Simulation summary

single Ru adatom on the Ta_0.75Mo_0.25 top layer of Ta(110); r2SCAN+rVV10 (remark: the added element's arrangement is assumed); shortest adatom–Ta bond length at the saddle point of the hop with the lowest activation energy 2.34 angstrom; elevation above the unadsorbed surface's outermost atom at the activated state of the easiest hop 1.77 angstrom; atoms-in-molecules (AIM) charge at the saddle point of the minimum-barrier hop -0.83 e; magnitude of the adatom's Hirshfeld spin moment at the transition state of the lowest-barrier hop 0.00 μB
one Cr adatom on pristine θ-TaN(0001) with Ta termination; rev-vdW-DF2; distance to the closest Ta atom at the energetically most favorable site 2.70 angstrom; height above the topmost atom of the clean surface at the most stable adsorption site 2.09 angstrom; net Bader charge at the lowest-energy adsorption site 0.01 e; magnitude of the adatom's Hirshfeld magnetic moment (spin only) at the lowest-energy site 3.69 μB